Computed values

r2SCAN+rVV10 run on CaHgSn2N2 (P-3m1) finished: enthalpy of formation = -0.4 eV/atom
DFT-r2SCAN run on ScNbRu2 (F-43m), (211) surface finished: E_surf = 1.6 J m-2
DFT-r2SCAN run on CoPt₈ (I4/mmm, tetragonal) finished: largest atom-resolved magnetic moment = 2.35 Bohr magnetons, Js = 0.37 T, absolute spin polarisation at the Fermi level = 16 %, energy change from FM to the most stable non-FM ordering = 18 meV per magnetic atom
DFT-HSE06 run on Zn2In2O5 (R3m) finished: calculated direct gap Eg^dir = 2.47 eV, calculated band gap in the presence of spin-orbit coupling = 2.46 eV, density = 6.29 g/cm^3, decomposition energy (negative if stable) = 86 meV atom⁻¹; vs lab value: Zn2In2O5 (phase not stated): band gap = 2.9 eV (3.6e+20 carriers per cm³)
DFT-r2SCAN run on Ti₂WZn (Fm3̄m, cubic) finished: mean atomic volume = 16 A^3/atom
DFT-r2SCAN run on LaTi3TaN5 (Pmmn), (106) surface finished: E_surf = 1.2 J m-2
DFT-r2SCAN run on Cu16Zn8ThGe7S32 (P-42m) finished: mean atomic volume = 19 A^3/atom
DFT-r2SCAN run on TaNbC2 (R-3m) finished: average surface energy of the equilibrium crystal shape = 1.62 J m-2, Wulff area fraction of the main facet family = 100 %, flatness of the Wulff polyhedron = 1, elongation of the Wulff polyhedron = 1, sphericity (Wulff construction) = 0.81, formation energy ΔEf for a 5 nm crystallite = -0.500 eV/atom